DFT results

V_O + SH complex near the a-SiO2/a-InGaZnO4 interface, d_int = 0.8 Å (in a-InGaZnO4, from interface #1) | r²SCAN (remark: one site in one model; a lower structure may be missing; the passivant doesn't stay bonded at the defect; includes a wider rearrangement of the stack; an unsure charge correction; not checked against measurements) | passivation reaction energy (negative if exothermic) exchanging atoms with orthorhombic S8 and H2 molecules (Fermi level at mid-gap of amorphous InGaZnO4): -2.04 eV | passivation reaction energy (negative if exothermic) from H2S, releasing 1/2 H2 (Fermi level at mid-gap of amorphous InGaZnO4): -1.76 eV